Computed values

Calculations on an ordered PbS0.5Se0.25Te0.25(10-10) slab in R-3m, no. 166 (6.2 Å film) with HSE12 (remark: doubtful: it includes the strain energy of another functional's geometry) yield a surface energy of 0.3 J/m2.
With OFR2, we obtain for an Ir5Rh4(001) slab in I4/mmm, no. 139 (5.7 Å film) (remark: doubtful: it includes the strain energy of another functional's geometry) a surface energy of 3.0 J/m2.
Calculations on a CoPtNiSi3(11-20) slab in R3m, no. 160 (3.7 Å film) with DFT-r2SCAN (remark: doubtful: the cells may differ in a second way, such as a distortion that only some of them made, so their differences needn't come from the stated change) yield a surface energy of 1.6 J/m2.
With HISS, we obtain for a CaCu2Al2(100) slab in I4/mmm, no. 139 (8.3 Å film) (remark: doubtful: it includes the strain energy of another functional's geometry) a surface energy of 1.1 J/m2.
Calculations on a VGe(001) slab in P2_13, no. 198 (9.6 Å film) with DFT-r2SCAN yield a surface energy of 1.7 J/m2.
With BEEF-vdW, we obtain for an YNbO4(010) slab in P2/c, no. 13 (10.8 Å film) (remark: doubtful: it includes the strain energy of another functional's geometry) a surface energy of 1.2 J/m2.
Calculations on a BaAu2(100) slab in I4_1/amd, no. 141 (8.9 Å film) with r2SCAN+SOC (remark: doubtful: it includes the strain energy of another functional's geometry) yield a surface energy of 0.7 J/m2.
Calculations on an AuAg2(100) slab in Immm, no. 71 (10.0 Å film) with WC (remark: doubtful: it includes the strain energy of another functional's geometry) yield a surface energy of 1.2 J/m2.
Calculations on a CaIn2Ge2(11-20) slab in P-3m1, no. 164 (4.4 Å film) with PET-OMat-S (machine-learned potential) yield a surface energy of 0.6 J/m2.
With r2SCAN-L, we obtain for a Ca2IrPdZn(100) slab in Imm2, no. 44 (8.3 Å film) (remark: doubtful: it includes the strain energy of another functional's geometry) a surface energy of 1.1 J/m2.
Calculations on a CoCrP2(010) slab in Pmc2_1, no. 26 (11.5 Å film) with MACE-MPA-0 (machine-learned potential) yield a surface energy of 2.2 J/m2.
Calculations on a bct Sn(001) slab in I4/mmm, no. 139 (6.7 Å film) with optB86b-vdW (remark: doubtful: it includes the strain energy of another functional's geometry) yield a surface energy of 0.5 J/m2. When Sn (I41/amd) is measured, the mean surface energy is 0.68 J/m² (polycrystal).
Calculations on a NpS2(001) slab in P4/nmm, no. 129 (14.9 Å film) with PET-OMat-S (machine-learned potential) yield a surface energy of 0.5 J/m2.
With DFT-PBEsol, we obtain for a Ti2Cr2C3(001) slab in C2/m, no. 12 (4.8 Å film) a surface energy of 2.6 J/m2.
Calculations on a HfAgGe2(101) slab in P4/nmm, no. 129 (10.7 Å film) with SevenNet-l3i5 (machine-learned potential) yield a surface energy of 1.2 J/m2.
Calculations on a Cu4Al(001) slab in P2_1/m, no. 11 (12.7 Å film) with DFT (LDA) (remark: doubtful: it includes the strain energy of another functional's geometry) yield a surface energy of 2.2 J/m2.
With SevenNet-0 (machine-learned potential), we obtain for an YbGa2Al2(100) slab in I4/mmm, no. 139 (8.3 Å film) a surface energy of 0.7 J/m2.
Calculations on a ZnIn4P4S(11-20) slab in R3m, no. 160 (8.2 Å film) with PET-OMAD-S (machine-learned potential) yield a surface energy of 0.6 J/m2.
With DFT-HSE06, we obtain for a Pb3Sn3S2Se4(10-10) slab in P-3m1, no. 164 (10.9 Å film) (remark: doubtful: it includes the strain energy of another functional's geometry) a surface energy of 0.3 J/m2.
With DFT-r2SCAN, we obtain for a Co2PtNi3(010) slab in Amm2, no. 38 (3.9 Å film) (remark: doubtful: the cell's symmetry or starting geometry may have kept it from a lower structure) a surface energy of 2.3 J/m2.
With PET-OMat-S (machine-learned potential), we obtain for an YRu2Ge2(100) slab in I4/mmm, no. 139 (8.4 Å film) a surface energy of 1.8 J/m2.
With WC, we obtain for an YNiCu(110) slab in Pmma, no. 51 (9.4 Å film) (remark: doubtful: it includes the strain energy of another functional's geometry) a surface energy of 1.6 J/m2.
With DFT-PBEsol, we obtain for an YPd5Al2(100) slab in I4/mmm, no. 139 (4.1 Å film) a surface energy of 1.7 J/m2.
Calculations on a TaRu6Ga5(010) slab in Cmmm, no. 65 (6.4 Å film) with rMS-RPBEl (remark: doubtful: it includes the strain energy of another functional's geometry) yield a surface energy of 1.9 J/m2.
Calculations on the (100) surface of Ba2IrO4 in I4/mmm (10.0 Å film) with DFT-r2SCAN yield a surface energy of 1.1 J/m2.
With SevenNet-0+D3(BJ) (machine-learned potential), we obtain for a K5H3F2(010) slab in C2/m, no. 12 (7.7 Å film) a surface energy of 0.5 J/m2.
Calculations on the (100) surface of CoNi2Cu in I4/mmm (7.0 Å film) with DFT-r2SCAN yield a surface energy of 2.1 J/m2.
Calculations on a RbBrF2(11-20) slab in R-3m, no. 166 (9.1 Å film) with DFT-r2SCAN yield a surface energy of 0.2 J/m2.
Calculations on the (100) surface of KAgSe in P4/nmm (4.4 Å film) with HSEsol (remark: doubtful: it includes the strain energy of another functional's geometry) yield a surface energy of 0.3 J/m2.
With PET-OMAD-S (machine-learned potential), we obtain for the (10-10) surface of BaMgAu2Zn2 in P-3m1 (3.9 Å film) a surface energy of 0.9 J/m2.
With OFR2, we obtain for a LaSbO4(001) slab in I4_1/a, no. 88 (11.6 Å film) (remark: doubtful: it includes the strain energy of another functional's geometry) a surface energy of 0.9 J/m2.
Calculations on a Mo5Ag(100) slab in C2/m, no. 12 (7.7 Å film) with DFT-r2SCAN yield a surface energy of 2.7 J/m2.